DFT results

bare Co(0001), reaction [C5H14NSi]* + CoCp(CO)2 → C5H5* + [C5H14NSi]Co(CO)2* (CoCp(CO)2 = dicarbonyl(cyclopentadienyl)cobalt) at a full inhibitor layer of (dimethylamino)trimethylsilane (bound by SiMe3(NMe2) → SiC5H14N* + ½ H2; 2.0 per nm²), less one molecule per cell,, 1.47 nm² cell; r2SCAN+rVV10 (remark: not checked against measurements; from a constrained structure, not a true saddle); transition-state energy relative to the separated reactants -0.25 eV; activation energy Ea referenced to the adsorbed state 2.55 eV
bare Cu(111) surface, reaction [C2H3O2]* + HfI4 → I* + [C2H3O2]HfI3* at a full inhibitor layer of acetic acid (bound by AcOH → C2H3O2* + ½ H2; 6.7 per nm²), 1.48 nm² cell; rev-vdW-DF2//r2SCAN+rVV10 (remark: not checked against measurements; the top may be a constrained point on the way into the layer); transition-state energy relative to the separated reactants -0.16 eV
clean (100) surface of TiN, reaction Ru(acac)2(CO)2 → C12H13O6Ru* + H* (by C-H scission, with the H going to the surface's N; Ru(acac)2(CO)2 = bis(acetylacetonato)dicarbonylruthenium) at a full inhibitor layer of bis(dimethylamino)dimethylsilane (bound by SiMe2(NMe2)2 → SiC4H12N* + C2H6N*; 1.1 per nm²), less one molecule per cell,, 1.78 nm² cell; optB88-vdW//r2SCAN+rVV10 (remark: not checked against measurements); transition-state energy relative to the separated reactants -2.78 eV; activation energy Ea referenced to the adsorbed state 1.22 eV; ΔETS, inhibited minus uninhibited surface, each at its best site -0.89 eV; adsorbed-product state energy with respect to the isolated reactants -3.02 eV
a-SiO2 with an OH site density of 4.1 sites/nm², reaction CCTBA → Co2(CO)5(C6H10)* + CO (CCTBA = dicobalt hexacarbonyl tert-butylacetylene) at a full inhibitor layer of (dimethylamino)trimethylsilane (bound by SiMe3(NMe2) + H* → SiC3H9* + C2H7N; 2.8 per nm²), less one molecule per cell,, 1.45 nm² cell; optB88-vdW//r2SCAN+rVV10 (remark: not checked against measurements; from a constrained structure, not a true saddle; one patch of a glass that a learned potential made; the slab has a lower form); transition-state energy relative to the separated reactants 0.34 eV; activation energy Ea referenced to the adsorbed state 1.52 eV; ΔETS, inhibited minus uninhibited surface, each at its best site 0.08 eV